CaCu$_{3}$Sn$_{4}$O$_{12}$ (space group Im$\bar{3}$), temp. 300 K by r2SCAN => lattice thermal conductivity of a polycrystal with 100 nm grains 4.0 W/m·K, C$_{V}$/V 2.85 MJ/(m³ K), anharmonic phonon linewidth as a percentage of phonon frequency (weighted by heat capacity) 2.5, cubic-to-harmonic force ratio in percent at classical thermal displacements 15
bixbyite-type samarium(III) oxide, temp. 600 K by r2SCAN => lattice thermal conductivity of a polycrystal with 100 nm grains 3.4 W/m·K, C$_{V}$/V 2.41 MJ/(m³ K), anharmonic phonon linewidth as a percentage of phonon frequency (weighted by heat capacity) 3.4, cubic-to-harmonic force ratio in percent at classical thermal displacements 21
alpha-Sr3(PO4)2 (space group R-3m), at 300 K by r2SCAN => lattice thermal conductivity of a polycrystal with 100 nm grains 1.8 W/m·K, lattice contribution to the thermal diffusivity 0.89 mm²/s, anharmonic phonon linewidth as a percentage of phonon frequency (weighted by heat capacity) 3.1
Sr$_{4}$Mg$_{6}$F$_{19}$ (space group I23), temp. 300 K by r2SCAN (remark: metallic, and in good metals electrons carry most of the heat; the lattice part leaves out scattering by electrons, so may be too high) => lattice thermal conductivity of a polycrystal with 100 nm grains 1.1 W/m·K, C$_{V}$/V 2.69 MJ/(m³ K), anharmonic phonon linewidth as a percentage of phonon frequency (weighted by heat capacity) 7.3, cubic-to-harmonic force ratio in percent at classical thermal displacements 22
CsFe(SO$_{4}$)$_{2}$ (space group P$\bar{3}$), temp. 300 K by r2SCAN+U => lattice thermal conductivity of a polycrystal with 100 nm grains 1.5 W/m·K, lattice contribution to the thermal diffusivity 0.96 mm²/s, anharmonic phonon linewidth as a percentage of phonon frequency (weighted by heat capacity) 3.1
skutterudite iridium triphosphide (space group Im$\bar{3}$), temp. 300 K by r2SCAN => lattice thermal conductivity of a polycrystal with 100 nm grains 12 W/m·K, C$_{V}$/V 2.08 MJ/(m³ K), anharmonic phonon linewidth as a percentage of phonon frequency (weighted by heat capacity) 0.26, cubic-to-harmonic force ratio in percent at classical thermal displacements 10
orthorhombic basic lanthanum carbonate (space group P2$_{1}$2$_{1}$2$_{1}$), temp. 300 K by r2SCAN => lattice thermal conductivity of a polycrystal with 100 nm grains 1.7 W/m·K, lattice contribution to the thermal diffusivity 0.89 mm²/s, anharmonic phonon linewidth as a percentage of phonon frequency (weighted by heat capacity) 3.4
scheelite-type potassium tetraoxotechnetate(VII) (space group I4$_{1}$/a), temp. 300 K by r2SCAN => lattice thermal conductivity of a polycrystal with 100 nm grains 0.95 W/m·K, lattice contribution to the thermal diffusivity 0.55 mm²/s, anharmonic phonon linewidth as a percentage of phonon frequency (weighted by heat capacity) 3.5
Rb$_{3}$V$_{5}$O$_{14}$ (space group P31m), temp. 300 K by r2SCAN => lattice thermal conductivity of a polycrystal with 100 nm grains 1.1 W/m·K, anharmonic phonon linewidth as a percentage of phonon frequency (weighted by heat capacity) 4.7
Zn$_{4}$B$_{6}$O$_{12}$Se (space group I$\bar{4}$3m), temp. 300 K by r2SCAN => lattice thermal conductivity of a polycrystal with 100 nm grains 6.5 W/m·K
barium aluminum oxide (BaAl$_{2}$O$_{4}$) (space group Ama2), temp. 300 K by r2SCAN => lattice thermal conductivity of a polycrystal with 100 nm grains 2.0 W/m·K, anharmonic phonon linewidth as a percentage of phonon frequency (weighted by heat capacity) 5.4